Computed values

1. amorphous HfO2 film surface with an areal OH density of 6.7/nm², reaction C7H5O2* + H* → PhCOOH at a full inhibitor layer of benzoic acid (bound by PhCOOH + OH* → C7H5O2* + H2O; 5.0 per nm²), 1.19 nm² of surface per supercell: transition-state theory on ωB97M-V//r²SCAN+rVV10 (remark: r2SCAN+rVV10 missed its lab check on layers' densities and losses; one patch of a glass that a learned potential made) Arrhenius activation energy for the forward reaction (250 °C) 0.92 eV, log10[k₊ (s⁻¹)] for the forward reaction at 250 °C 4.7, base-10 logarithm of the reverse rate coefficient in s⁻¹ at 250 °C 11.4, Arrhenius activation energy for desorption of the gaseous product at 250 °C 1.21 eV, 250 °C desorption rate constant of the gaseous product, as log10(k/s⁻¹) 7.4
2. O-precovered Mo(110) (θ = 0.5 ML, threefold hollows, 2×1 structure), reaction [C6H6N]* + HfCl4 → Cl* + [C6H6N]HfCl3* at a full inhibitor layer of aniline (bound by aniline → C6H6N* + ½ H2; 3.9 per nm²), 1.82 nm² of surface per supercell: rev-vdW-DF2//r²SCAN+rVV10 (remark: not checked against measurements; the top may be a constrained point on the way into the layer) apparent barrier (transition state vs. separated reactants) 0.97 eV
3. clean W(110) surface, bis(tert-butylimido)bis(dimethylamido)molybdenum adsorbed on a full inhibitor layer of butanethiol (bound by BuSH → C4H9S* + ½ H2; 6.1 per nm²), 1.48 nm² surface unit cell, gas-phase pressure of 10 Pa: transition-state theory on rev-vdW-DF2//r²SCAN+rVV10 (remark: not checked against measurements; with estimated vibrations) log10 θeq of the intact molecule at 250 °C, neglecting reactions -11.8
4. amorphous SiO2 film surface with an areal OH density of 4.1/nm², reaction O-[C4H12NSi]* + Mo(NMe2)4 → O-Mo(NMe2)3* + [C4H12NSi]NMe2 (Mo(NMe2)4 = tetrakis(dimethylamido)molybdenum) at a full inhibitor layer of bis(dimethylamino)dimethylsilane (bound by SiMe2(NMe2)2 + H* → SiC4H12N* + C2H7N; 2.1 per nm²), 1.45 nm² surface unit cell, gas-phase pressure of 10 Pa: transition-state theory on rev-vdW-DF2//r²SCAN+rVV10 (remark: not checked against measurements; from a constrained structure, not a true saddle; its electronic state is in doubt; one patch of a glass that a learned potential made; the slab has a lower form; with estimated vibrations) lg(r_net / s⁻¹) per site, competing pathways excluded, T = 150 °C -35.5, lg(r_net / s⁻¹) per site, competing pathways excluded, T = 250 °C -29.7, lg(r_net / s⁻¹) per site, competing pathways excluded, T = 350 °C -25.7